First-principles data

crystal	space group	case	functional	average volume per atom [Å3/atom]
CSiTaV	R3m	+2.4% (0001) biaxial strain	MACE-MPA-0 (machine-learned potential)	13.3
HfO₄Ti	I4̄m2	-	LDA	12.3
HgCd2S2Se	P3m1	-1.6% biaxial strain in the (0001) plane	LAK	27.7
BiGePd₂	Cm	pressurized to 7.5 GPa	PBE	18.2